a 2-atom Rh cluster on graphene, unreacted with the surface; GGA-PBEsol (remark: the same calculation in r2SCAN+rVV10 missed its lab check); energy of the heaped or upright form less the flat-lying form 0.85 eV
Ti_2 on TiN(111) whose next N layer is fully replaced by O, non-reacted adsorption configuration; GGA-PBEsol (remark: the same calculation in r2SCAN+rVV10 missed its lab check; an idealized termination); energy of the heaped or upright form less the flat-lying form 3.67 eV